Simulation summary

* PdCoO2 delafossite, (11-20) facet, 4.3 Å film: PET-MAD-S 1.6 (machine-learned potential) surface energy per unit area 2.01 J/m2
* tetragonal V2CN (space group P4/mmm), (110) facet, 6.2 Å film: r²SCAN (remark: doubtful: it includes the strain energy of another functional's geometry) surface energy per unit area 1.41 J/m2
* monoclinic FeNiB2 (space group P21/m), (010) facet, 9.0 Å film: GGA-PBEsol (remark: doubtful) surface energy per unit area 3.30 J/m2
* GaSb-I, (110) facet, 4.4 Å film: PW91 (remark: doubtful: it includes the strain energy of another functional's geometry) surface energy per unit area 0.39 J/m2
* tetragonal PrAg2Si2 (space group I4/mmm), (100) facet, 4.2 Å film: GGA-PBE surface energy per unit area 1.15 J/m2
* cubic CuS2 (space group Pa-3), (001) facet, 11.4 Å film: PBE+D3 (remark: doubtful: it includes the strain energy of another functional's geometry) surface energy per unit area 0.49 J/m2
* rock-salt TiN (space group Fm-3m), (001) surface, 8.5 Å film: PW91 (remark: doubtful: it includes the strain energy of another functional's geometry) surface energy per unit area 1.32 J/m2
* Li2GeO3 (space group Cmc21), (100) surface, 4.8 Å film: GGA-PBEsol surface energy per unit area 0.60 J/m2